Simulation summary

Within r2SCAN meta-GGA, Mg3La3Sc3CdIn2 [Imm2] is found to have a DOS within ~0.4 eV of EF of 0.802 states/eV per atom, a maximum zone-centre phonon frequency ω_max of the modelled cell of 221.6 cm⁻¹ and a mixing enthalpy with respect to F-43m MgLaScIn and F-43m MgLaScCd of -2.883 meV per atom.
Al3 Co1 Cu2 [C2/m] was studied in r2SCAN meta-GGA, where its DOS within ~0.4 eV of EF equals 0.369 states/eV per atom and its maximum zone-centre phonon frequency ω_max of the modelled cell equals 358.2 cm⁻¹.
Within r2SCAN meta-GGA, Au2 La3 Zn1 [P4/mmm] is found to have a DOS within ~0.4 eV of EF of 0.834 states/eV per atom and a maximum zone-centre phonon frequency ω_max of the modelled cell of 135.2 cm⁻¹.
ZrAg4 [I4/m] was studied in HISS, where its DOS within ~0.4 eV of EF equals 0.331 states/eV per atom.
Within DFT-LDA, C1 Ge2 Pb2 Si1 [P3m1] is found to have a DOS within ~0.4 eV of EF of 0.170 states/eV per atom, a GH of 37.89 GPa, a Young's modulus E in the Hill approximation of 96.16 GPa, an elastic stiffness coefficient c11 of 124.1 GPa, an elastic stiffness coefficient c12 of 46.36 GPa and an elastic stiffness coefficient c13 of 35.67 GPa.
Al4 As1 In2 N5 [Cm] was studied in HSE06 hybrid DFT, where its DOS within ~0.4 eV of EF equals 0.026 states/eV per atom.
N6 Nb5 Ti1 [R32] was studied in DFT-LDA, where its DOS within ~0.4 eV of EF equals 0.337 states/eV per atom.
Within r2SCAN meta-GGA, MnFe7N2 [I4/mmm] is found to have a DOS within ~0.4 eV of EF of 0.627 states/eV per atom, a spin polarization near the Fermi level of -69.22 %, a maximum zone-centre phonon frequency ω_max of the modelled cell of 728.9 cm⁻¹ and a largest single-site spin moment (m_max) of 3.103 μB.